Computed values

arsenic dangling bond with two Ga back-bond neighbors near the interface between Al₂O₃ and As-terminated GaAs(001), 0.7 Å into the GaAs from interface 1, the upper As-terminated (001) face of GaAs against Al2O3, total charge -1, reaction: As-H + H in a bond of the channel → bare As + H2 by HISS (remark: one path at one site in one model; the bonds that change differ from those named; the H2 is bound to the site; an end point may not be fully relaxed; the path dips below its end; not checked against measurements) -> energy of the final state relative to the neutral dangling bond alone, H2 in the gas and an electron at the conduction edge of GaAs -0.75 eV